With WC, we obtain for Ba2TiSnO6 (Fm-3m) (at 8 GPa) a computed smallest direct gap of 3.306 eV.

With rev-vdW-DF2, we obtain for SrIn2SbP (P63mc) (+0.5% uniaxial strain along [0001]) (remark: doubtful: the gap is so narrow that the bands may be crossed or inverted) a computed smallest direct gap of 0.287 eV.

Calculations on a two-dimensional structure of MoTe2 with DFT-PBE yield a computed smallest direct gap of 1.207 eV.

With DFT-PBEsol, we obtain for Cd2HgS2Se (P3m1) (remark: doubtful: the gap is so narrow that the bands may be crossed or inverted) a computed smallest direct gap of 0.080 eV.